Compound & Space group & Case & Method & Remark & Result & experimental value \\
\hline
Hf2ZrGeO8 & I-42m & - & DFT (r2SCAN) & - & bulk modulus 224 GPa & - \\
Sn15CH64 & P1 & (1-11) surface & r²SCAN+rVV10 & - & surface energy 0.08 J/m2 & - \\
NdBO3 (neodymium borate) & Pnma & - & DD-r²SCANH & 4f levels left out & excess of the least direct gap over the band gap by DD-r2SCANH 0.00 eV & - \\
BaGeSi & P2_13 & - & DFT (r2SCAN) & - & shear modulus 33 GPa; Young's modulus 82 GPa & - \\
tetragonal diplatinum silicide & - & - & DFT (r2SCAN) & - & bulk modulus 228 GPa & - \\
Zr3Ga3Al & C2/m & - & r²SCAN+rVV10 & - & calculated band gap 0.00 eV & - \\
Nb16CdCa7O32 & Cm & carriers: electrons & hybrid DFT (HSE06) & - & electron mass in HSE06, in the lightest direction 2.86 mₑ; electron mass in HSE06, in the heaviest direction 5.13 mₑ; assured density-of-states mass of the electrons in HSE06 2.95 mₑ; complexity factor of the electrons in HSE06 1; assured complexity factor of the electrons in HSE06 1; least vertical distance from the electrons' band to the next, near its edge, in HSE06 0.55 eV & - \\
LaMgSi2 & I41/amd & - & DFT (r2SCAN) & - & net magnetic moment 0.00 μB/atom & - \\
AuMgGd & P-62m & (11-21) surface, a different cut & DFT (r2SCAN) & - & surface energy 1.10 J/m2 & - \\
Mg7HgZn4O12 & P3m1 & (01-11) surface & DFT (r2SCAN) & - & surface energy 0.83 J/m2 & - \\
Al14Mg3O24 & Cm & - & DFT (r2SCAN) & - & formation energy -3.26 eV/atom & - \\
Zn7MgO8 & P3m1 & Au at the Zn position & the study of a defect (r²SCAN, against HSE06's band edges) & - & defect's formation energy in mid-gap, under the growth that favours it 2.90 eV & - \\
scheelite-type yttrium orthoarsenate & - & - & DFT (r2SCAN) & - & net magnetic moment 0.00 μB/atom & - \\
V2TeO6 & P42/mnm & - & hybrid DFT (HSE06) & - & formation energy -2.06 eV/atom & - \\
MnP-type cobalt monophosphide & - & - & DFT (r2SCAN) & - & shear modulus 119 GPa; Young's modulus 297 GPa & - \\
CoZr4N2 & Cmcm & - & DFT (r2SCAN) & - & formation energy -1.25 eV/atom & - \\
NaTmTi2O6 & Pmn21 & - & DFT (r2SCAN) & - & depth of the self-trapped hole's level 1.58 eV; hole self-trapping energy 0.632 eV & - \\
TiGeSi & C2/c & Al interstitial defect & DFT (r2SCAN) & with one Si atom pushed out of its site, with the framework broken & binding energy of one added Al atom -2.65 eV & - \\
ZnHf2N & P6_3/mmc & - & DFT (r2SCAN) & - & shear modulus 95 GPa; Young's modulus 236 GPa & - \\
Cr7Zr6 & C2/m & - & DFT (r2SCAN) & - & net magnetic moment 0.00 μB/atom & - \\
scheelite-type barium molybdate(VI) & I4_1/a & (001) surface & r²SCAN+U+rVV10 & - & ionization energy 7.12 eV & - \\
MgSr2TeO6 & C2/m & - & DFT (r2SCAN) & - & density 5.67 g/cm³; energy above competing phases -64 meV/atom; cohesive energy 5.01 eV/atom & - \\
Ag2Al2Te3S & C2 & - & DD-r²SCANH with spin-orbit coupling & - & calculated band gap 2.38 eV & - \\
YSi3 & I4/mmm & (001) surface & DFT (r2SCAN) & - & work function 2.72 eV & - \\
TiSn2O4 & P42/mbc & ion: O, by: vacancy, directions: 3 & a learned potential (on structures that it relaxed and DFT didn't) & - & migration barrier for O by vacancies in all three directions, by a learned potential 1.19 eV & - \\
NbCu3Te4 & I-42m & - & r²SCAN+rVV10 & another defect is cheaper & energy of the cheapest swap of two unlike atoms 1.57 eV & - \\
PrRhBr & P-3m1 & - & r²SCAN+rVV10 & - & exfoliation energy 13.35 meV/Å² & - \\
CaAl12 & I4/mmm & - & DFT (r2SCAN) & - & calculated band gap 0.00 eV & - \\
Ga3O3N & Imm2 & - & the study of doping limits (r²SCAN, against HSE06's band edges) & - & p-type doping limit above the valence-band top 2.66 eV; n-type doping limit below the conduction-band bottom -0.16 eV & - \\
monoclinic dysprosium sesquioxide & - & - & DFT (r2SCAN) & - & density 9.04 g/cm³; energy above competing phases 29 meV/atom & Dy2O3 (Ia-3): density 8300 kg/m³ \\
Pr2HgSi2 & P4/mbm & (201) surface & DFT (r2SCAN) & - & work function 3.54 eV & - \\
RhNi4Nb & Cm & - & DFT (r2SCAN) & the magnetic order is undecided & net magnetic moment 0.24 μB/atom & - \\